Calculated properties

| Crystal | System | Method | Remark | Gallium-71 quadrupolar coupling C_Q [MHz] |
|---|---|---|---|---|
| gallium zinc oxide (amorphous, 2 Ga per 1 Zn) | Ga atom (bonded to 4 O at 1.86 to 1.90 Å), defect-free, quenched sample 8 | r²SCAN with semicore states | such values missed their lab check; a learned potential made the glass | 19.7 |